Silicon-site scandium (Sc_Si) in 4H-silicon carbide (4H, Si(k) site, q = -1, defect concentration 1×10²⁰ cm⁻³, free-carrier scattering neglected) was studied in HSE06 (partly with r2SCAN force constants) + T-matrix and Boltzmann transport (remark: the same calculation in r2SCAN missed its lab check on dopants that give free carriers; the defect's scattering is probably a little low; from a small supercell, whose images affect the defect strongly), where its avg. phonon-defect scattering rate (ΔIFC only, f = 2 THz) equals 0.26 ns⁻¹, its avg. phonon-defect scattering rate (ΔIFC only, f = 3 THz) equals 1.4 ns⁻¹, its avg. phonon-defect scattering rate (ΔIFC only, f = 4 THz) equals 6.0 ns⁻¹, its avg. phonon-defect scattering rate (ΔIFC only, f = 6 THz) equals 130 ns⁻¹, its avg. phonon-defect scattering rate (ΔIFC only, f = 8 THz) equals 130 ns⁻¹ and its avg. phonon-defect scattering rate (ΔIFC only, f = 12 THz) equals 44 ns⁻¹. Within r2SCAN + T-matrix and Boltzmann transport, Sn on Ga's site in beta-Ga2O3 (C2/m) (octahedral Ga site, charge +1, no free-carrier scattering, 1e20 defects/cm³) (remark: this method missed its lab check on dopants that give free carriers; the defect's scattering is probably a little low) is found to have an avg. phonon-defect scattering rate (ΔIFC only, f = 1.5 THz) of 0.25 ns⁻¹, an avg. phonon-defect scattering rate (ΔIFC only, f = 2 THz) of 1.2 ns⁻¹, an avg. phonon-defect scattering rate (ΔIFC only, f = 3 THz) of 4.2 ns⁻¹, an avg. phonon-defect scattering rate (ΔIFC only, f = 4 THz) of 19 ns⁻¹ and an avg. phonon-defect scattering rate (ΔIFC only, f = 6 THz) of 23 ns⁻¹. A copper interstitial defect (Cu_i) in rock-salt magnesium oxide (q = +1, n_def = 1 × 10²⁰ cm⁻³, no scattering by free carriers) was studied in r2SCAN + T-matrix and Boltzmann transport (remark: this method missed its lab check on dopants that give free carriers; the defect's scattering is probably a little low; rough, as an atom is too loosely held to be harmonic), where its avg. phonon-defect scattering rate (ΔIFC only, f = 2 THz) equals 1200 ns⁻¹, its avg. phonon-defect scattering rate (ΔIFC only, f = 3 THz) equals 570 ns⁻¹, its avg. phonon-defect scattering rate (ΔIFC only, f = 4 THz) equals 310 ns⁻¹, its avg. phonon-defect scattering rate (ΔIFC only, f = 6 THz) equals 320 ns⁻¹, its avg. phonon-defect scattering rate (ΔIFC only, f = 8 THz) equals 180 ns⁻¹ and its avg. phonon-defect scattering rate (ΔIFC only, f = 12 THz) equals 290 ns⁻¹.